First-principles data

hafnium tin carbide MAX phase [P6_3/mmc, #194] by Meep, on r2SCAN => 365 nm extinction ratio as a wire-grid polarizer 28.7 dB, wire-grid transmittance T at λ = 365 nm 65 %
rhombohedral CuGeAsS [R3m, #160] by HSE06 => formation energy from the elements -0.28 eV per atom
tetragonal Rb3YF6 [I4/mmm, #139] by r2SCAN0 => formation energy from the elements -3.53 eV per atom
ilmenite-type MnGeO3 [R-3] by r2SCAN+U, with HSE06's ε∞ => highest Γ-point phonon frequency including LO–TO splitting 711 1/cm, birefringence in the static limit 0.334
triclinic Bi4(P2Se6)3 [P-1, #2] by r2SCAN+rVV10, harmonic => lowest r2SCAN phonon frequency at zone-boundary points q = G/2 (negative if imaginary) 12 1/cm, highest optical phonon frequency at the Gamma point calculated with r2SCAN without LO/TO splitting 480 1/cm, min. optical phonon freq. at Γ (DFT-r2SCAN, neg. if imag.) 21 1/cm, ⟨ω_ph⟩ (r2SCAN) 174 1/cm, zero-point energy (r2SCAN) 32.3 meV/atom, ω_upper/ω_lower of the lowest phonon gap (r2SCAN+vdW, 1 for no gap) 1.151
hexagonal TiCoGe [P-62m, #189] by r2SCAN+DMFT at 600 K with a fixed double counting, paramagnetic, with an assumed rate for phonons (remark: with mostly assumed scattering) => dc resistivity ρ at T = 600 K (DMFT) 115 micro-ohm cm, S (DMFT, 600 K) 28 μV/K
orthorhombic Y2CuSe [Cmcm, #63] by r²SCAN => mean atomic volume 23.0 Å³ per atom
hexagonal delafossite copper scandium oxide by r²SCAN => phonon mean free path at 50% cumulative lattice thermal conductivity at 300 K (BTE, r2SCAN) 109.2 nm, four-phonon scattering fraction for heat-carrying modes at 300 K from the Boltzmann transport equation with r2SCAN 11.7 %